Computed values

* Cs2Al2P2S (C2/m), (010) surface, 5.9 Å film: r2SCAN+SOC computed smallest valence-to-conduction band gap at the same k-point 1.790 eV
* SnBiSbTe4 (P2/m), sheet, 1 layer: HISS computed smallest valence-to-conduction band gap at the same k-point 1.133 eV, mh* (harmonic average over directions) 0.185 m_e